First-principles data

We ran r²SCAN+rVV10, by a search for non-collinear orders on pyrochlore Ru2Hg2O7 and found that its net moment with spins free to turn is 0.00 μB per formula unit.